Calculated properties

PtPbF6 (space group R-3), on the lattice of PdPbF6 / PBEsol (remark: without LO-TO splitting) / highest phonon wavenumber at q = 0 (without LO–TO splitting): 581 cm⁻¹
ordered Mg0.5Cd0.5S0.5Te0.5 (space group No. 156), uniaxial strain ∥ [0001]: +0.5% / HSEsol (remark: without LO-TO splitting) / highest phonon wavenumber at q = 0 (without LO–TO splitting): 351 cm⁻¹
RuCuAl2 (space group R3m) / HSE06 (remark: without LO-TO splitting) / highest phonon wavenumber at q = 0 (without LO–TO splitting): 356 cm⁻¹
O3SrZr (space group No. 74) / PBEsol (remark: without LO-TO splitting) / highest phonon wavenumber at q = 0 (without LO–TO splitting): 787 cm⁻¹
TiW (space group No. 129) / PET-OMat-S (machine-learned potential) (remark: without LO-TO splitting) / highest phonon wavenumber at q = 0 (without LO–TO splitting): 253 cm⁻¹
NaHS (space group P21/m), on the lattice of NaHSe / PBEsol (remark: without LO-TO splitting) / highest phonon wavenumber at q = 0 (without LO–TO splitting): 2522 cm⁻¹
Au3InO6Tl2 (space group No. 12) / MACE-MPA-0 (machine-learned potential) (remark: without LO-TO splitting) / highest phonon wavenumber at q = 0 (without LO–TO splitting): 509 cm⁻¹
Al3Fe4 (space group No. 139), uniaxial strain ∥ [001]: +3% / PBEsol (remark: without LO-TO splitting) / highest phonon wavenumber at q = 0 (without LO–TO splitting): 360 cm⁻¹